Within r2SCAN meta-GGA, UV2Al20 (space group Fd-3m) is found to have a formation energy of -0.2 eV per atom.
α-Li2MnSnS4 was studied in r2SCAN meta-GGA, where its formation energy equals -1.1 eV per atom.
tetragonal Na3SbS4 (space group P-421c) was studied in r2SCAN meta-GGA, where its formation energy equals -0.9 eV per atom.
FePd9Ag2 (space group P4/mmm) was studied in r2SCAN meta-GGA, where its formation energy equals -0.1 eV per atom.
Within r2SCAN+rVV10, K6Ti2OS6 (space group P21/c) is found to have a formation energy of -1.8 eV per atom.
FePd3As2 (space group C2/m) was studied in r2SCAN meta-GGA, where its formation energy equals -0.3 eV per atom.
SrAg2Sb2 (space group P4/nmm) was studied in r2SCAN+rVV10, where its formation energy equals -0.5 eV per atom.
Within r2SCAN+rVV10, Ba2Zn (space group I4/mmm) is found to have a formation energy of -0.1 eV per atom.
TaCrNi14 (space group P4/mmm) was studied in r2SCAN meta-GGA, where its formation energy equals 0.0 eV per atom.
Within r2SCAN+rVV10, Cs2FeSe2 (space group Ibam) is found to have a formation energy of -1.1 eV per atom.
La8Ag2Al (space group C2/m) was studied in r2SCAN meta-GGA, where its formation energy equals -0.2 eV per atom.
Within r2SCAN+rVV10, La2CuInSe4 (space group Cmcm) is found to have a formation energy of -1.5 eV per atom.
Ca4Nb2O9 (space group P1) was studied in r2SCAN meta-GGA, where its formation energy equals -3.2 eV per atom.
Within r2SCAN meta-GGA, Mn2FeRu (space group I4/mmm) is found to have a formation energy of 0.0 eV per atom.
TaNi12Sn3 (space group P4/mmm) was studied in r2SCAN meta-GGA, where its formation energy equals -0.2 eV per atom.
Within r2SCAN meta-GGA, Ca2Rh5Sn4 (space group Fmmm) is found to have a formation energy of -0.6 eV per atom.